r2SCAN molecular dynamics run on cubic Si (Fd-3m), recoiling Si atom, PKA bonded to 4 Si, 144-atom supercell, T = 0 K, recoil about 3° off [221] and 19° from the direction to a bonded neighbor, impact parameter 0.8 Å with the Si atom 2.2 Å ahead (remark: not checked against measurements; may be too low, as the damage wasn't relaxed) finished: threshold displacement energy (for any lasting damage) = 15.0 eV, threshold displacement energy (for a Frenkel pair, not necessarily of the struck atom) = 15.0 eV
r2SCAN run on hexagonal Re (P63/mmc) finished: lattice constant a = 2.765 Å, lattice constant c = 4.474 Å